Calculated properties

The (001) face of tetragonal caesium pertechnetate (7.0 Å thick film) was studied in LDA, where its electron affinity equals 3.78 eV. The (100) face of AlCsTe₂ (space group I4/mcm, No. 140) (13.5 Å thick film) was studied in vdW-DF3-opt2, where its electron affinity equals 3.25 eV. The (11-20) surface of ZnGaAsS (space group R3m) (9.8 Å film) was studied in PBEsol, where its electron affinity equals 3.87 eV. The (110) face of CaHgP₂Sr (space group Cmc2₁, No. 36) (12.3 Å thick film) was studied in vdW-DF-C09, where its electron affinity equals 1.90 eV. Within PBEsol, a (010)-cut slab of Ba₂InPPb (roughly 10 angstroms thick, using the ordered phase's crystallographic axes) is found to have an electron affinity of 3.16 eV. The (11-20) surface of CdSnS2 (space group P63mc) (4.0 Å film) was studied in HISS, where its electron affinity equals 2.95 eV. Within rMS-RPBEl, the (112̄0) face of O₆RaSb₂ (space group P3̄1m, No. 162) (8.0 Å thick film) is found to have an electron affinity of 4.04 eV. Within r2SCAN+SOC, the (110) face of Ge₂Sn (space group Cmcm, No. 63) (8.2 Å film with H-terminated surfaces) is found to have an electron affinity of 3.51 eV. The (112̄0) face of Al₃As₂Ga₂Sb₃ (space group R3m, No. 160) (4.2 Å thick film) was studied in PBEsol, where its electron affinity equals 3.79 eV. The (101̄0) face of CdGa₂HfO₆ (space group P3̄m1, No. 164) (5.9 Å thick film) was studied in HSEsol, where its electron affinity equals 3.72 eV. Within HSE06+D3, an isolated sheet of AsGeSe (space group C2/m, No. 12) (5 ML) is found to have an electron affinity of 4.05 eV. The (110) face of thortveitite-type cobalt(II) pyroarsenate (5.0 Å thick film) was studied in HISS, where its electron affinity equals 3.84 eV. A (100)-cut slab of GaInN₂ (~8 Å thick ({11-20} of the parent hexagonal lattice), outermost In replaced by Y) was studied in PBEsol, where its electron affinity equals 2.88 eV. Within rVV10, a sheet of Ga2Te5 (space group C2/m) (1 layer) is found to have an electron affinity of 4.23 eV. An isolated sheet of MoS₃SeW (space group C2/m, No. 12) (3 ML) was studied in LDA (remark: doubtful), where its electron affinity equals 4.33 eV. A neutral Se vacancy defect in a sheet of I₂Mg₂Se (calculated in a cell of 35 atoms) was studied in MS2, where its electron affinity equals 3.16 eV. A neutral Co vacancy defect in a sheet of CoMoO₆Te (calculated in a cell of 36 atoms) was studied in HISS (remark: not the ground state; doubtful), where its electron affinity equals 6.96 eV. The (001) surface of CsRb4Br5 (space group I4/mmm) (17.3 Å film) was studied in HSE06, where its electron affinity equals 1.28 eV. The (001) face of O₂SnZn (space group P1̄, No. 2) (13.3 Å thick film) was studied in LDA, where its electron affinity equals 4.15 eV. The (11-20) surface of SnHgS2 (space group R-3m) (3.6 Å film) was studied in HSE06, where its electron affinity equals 3.23 eV. The (100) face of AsCu₂GaSe₄ (space group I4̄2m, No. 121) (14.2 Å thick film) was studied in r2SCAN, where its electron affinity equals 4.64 eV. Within r2SCAN+rVV10, the (110) face of FrInO₂ (space group I4̄2d, No. 122) (15.7 Å thick film) is found to have an electron affinity of 2.98 eV. Within PBEsol, the (112̄0) face of AsCuGeS (space group R3m, No. 160) (3.8 Å thick film) is found to have an electron affinity of 4.25 eV. An isolated sheet of Bi₂Po₂S (space group R3̄m, No. 166) (1L nanosheet) was studied in HSEsol, where its electron affinity equals 4.27 eV.